Computed values

| formula | space group | functional | remark | ω_max(Γ) [cm-1] |
|---|---|---|---|---|
| ZnAs2 (zinc diarsenide) | P2_1/c | DFT-r2SCAN | without LO-TO splitting | 271 |